First-principles data

- corundum (alumina), substitutional rhenium on the aluminum site, charge +1, spin 3/2, about C3 symmetry, nucleus: Al with 6 O at 1.85 to 1.97 Å, 3.3 Å from the atom with the most spin, mean of 3 alike: r2SCAN on HSE06 geometries ²⁷Al quadrupolar coupling constant 1.69 MHz, net unpaired spin inside the atomic Voronoi polyhedron 0.005 electrons
- w-aluminum nitride, gallium–boron defect pair (Ga$_{Al}$–B$_{Al}$), charge +1, spin 1/2, about C1 symmetry, nucleus: Al with 4 N at 1.86 to 1.88 Å, 1.88 Å from the atom with the most spin, the higher in isotropic coupling's size of 2 such: HSE06 hybrid DFT (remark: the sign means little, as η is near 1) ²⁷Al quadrupolar coupling constant -3.45 MHz, asymmetry parameter η 0.93